DFT-PBEsol run on Hf2TaTiV4Ge4 (space group Amm2) finished: energy of mixing from HfTiV2Ge2 and HfTaV2Ge2 in the Cmcm structure = -8.411 meV/atom